Task: estimate the HSEsol result for MgZn4Se5 in Imm2.
Answer: volume 22.1 Å³ per atom

Task: estimate the r2SCAN+rVV10 result for the (010) surface of InGa3Se5 in I212121.
Answer: surface energy 0.33 J/m²

Q: What does DFT-r2SCAN give for osmium boride (Os₂B₃) in #194?
A: The magnetic moment is 0.00 μB per atom.

Q: What does r2SCAN+rVV10 give for Hf₂Si₂TeSe in #99?
A: The formation energy is -0.96 eV per atom.

Q: What does r2SCAN+U give for nickel platinum oxide (Ni₆PtO₈) in #225?
A: The formation energy is -1.12 eV per atom.

Task: estimate the DFT-r2SCAN result for erbium nickel silicide (ErNiSi) in #62.
Answer: shear modulus 71 GPa and Young's modulus 178 GPa

Q: What does RPA, on RPBE's structures give for the (0001) surface of Zr7C3S6 in P-31m (sites: 2)?
A: The adsorption energy of CO in the RPA is -1.03 eV.

Task: estimate the HSEsol result for Pd₆AsS in #26.
Answer: theoretical band gap 0.00 eV